Calculated properties

## La2FeAs4 (P21)
r²SCAN results
total magnetic moment per atom: 0.00 μ_B/atom